Computed values

We ran transition-state theory on optB88-vdW//r2SCAN+rVV10 on the reaction O-[C3H9Si]* + HfCp(NMe2)3 → O-Hf(C5H5)(NMe2)2* + [C3H9Si]NMe2 (HfCp(NMe2)3 = (cyclopentadienyl)tris(dimethylamido)hafnium) at a full inhibitor layer of (dimethylamino)trimethylsilane (bound by SiMe3(NMe2) + H* → SiC3H9* + C2H7N; 2.5 per nm²) on OH-terminated amorphous HfO₂ (6.7 OH nm⁻²) (cell footprint 1.19 nm², gas pressure set to 10 Pa) (remark: not checked against measurements; a higher saddle may lie on the way; from a constrained structure, not a true saddle; one patch of a glass that a learned potential made; other bonds change too; the separated products may be too high; the true top may be higher; with estimated vibrations) and found that its log10 of the net rate per site in s⁻¹ at 150 °C, ignoring competing reactions is -26.2, its log10 of the net rate per site in s⁻¹ at 250 °C, ignoring competing reactions is -22.6 and its log10 of the net rate per site in s⁻¹ at 350 °C, ignoring competing reactions is -20.1.
When the reaction [C2H3O2]* + Ru(acac)3 → acac* + [C2H3O2]Ru(acac)2 (Ru(acac)3 = tris(acetylacetonato)ruthenium) at a full inhibitor layer of acetic acid (bound by AcOH + NH2* → C2H3O2* + NH3; 4.3 per nm²) on amorphous Si3N4 with 4.3 NH2 and 4.3 NH per nm² (1.16 nm² cell, gas at 10 Pa) is calculated with transition-state theory on rev-vdW-DF2//r2SCAN+rVV10 (remark: not checked against measurements; crowded by its periodic images; from a constrained structure, not a true saddle; its edge-sharing tetrahedra may be unusually reactive; one patch of a glass that a learned potential made; the final products' energy is unknown; the slab has a lower form; with estimated vibrations), the log10 of the net rate per site in s⁻¹ at 150 °C, ignoring competing reactions is -44.8, the log10 of the net rate per site in s⁻¹ at 250 °C, ignoring competing reactions is -36.9 and the log10 of the net rate per site in s⁻¹ at 350 °C, ignoring competing reactions is -31.6.